First-principles data

formula & space group & case & method & remark & result \\
\hline
trigonal barium iron tin oxide Ba$_3$FeSn$_2$O$_9$ & P$\bar{3}$m1 & strontium at the barium position (site 2 of 2), 1 in 9 & PBEsol+DMFT & - & largest long-lived d-shell local moment in the paramagnetic state 3.946 Bohr magnetons; largest equal-time local magnetic moment of any d shell 4.081 Bohr magnetons \\
orthorhombic magnesium cobalt chromium sulfide MgCoCrS$_4$ & Imma & niobium at the chromium position, 1 in 4 & PBEsol & doubtful: the moment doesn't fit the electron count, so bands are partly filled on this k-mesh & total spin magnetic moment of the cell 7.111 Bohr magnetons; largest single-site spin moment (m$_{max}$) 2.649 Bohr magnetons \\